DFT results

Task: estimate the r2SCAN meta-GGA result for SrP7 (P21/c).
Answer: shear modulus 26.6 GPa, Young's modulus 66.0 GPa, Poisson ratio 0.24, density 2.86 g/cm³, hydrostatic bulk modulus 40.1 GPa and universal anisotropy index 1.2

Q: What does r2SCAN meta-GGA give for ZrTaAg (P4/nmm)?
A: The shear modulus is 51.8 GPa, the Young's modulus is 138 GPa, the Poisson ratio is 0.33, the density is 11 g/cm³, the hydrostatic bulk modulus is 136 GPa and the universal anisotropy index is 0.46.

Task: estimate the r2SCAN meta-GGA result for La2Zn5Ge (Cmcm).
Answer: shear modulus 44.7 GPa, Young's modulus 112 GPa, Poisson ratio 0.25, density 6.88 g/cm³, hydrostatic bulk modulus 74.9 GPa and universal anisotropy index 0.23

Q: What does r2SCAN+rVV10 give for gadolinium sesquichloride (C2/m)?
A: The shear modulus is 19.4 GPa, the Young's modulus is 48.7 GPa, the Poisson ratio is 0.26, the density is 5.26 g/cm³, the hydrostatic bulk modulus is 31.9 GPa and the universal anisotropy index is 0.56.
In the lab, Gd2Cl3 (Cm) shows a density of 5.21 g/cm³ (single crystal, X-ray density, X-ray diffraction).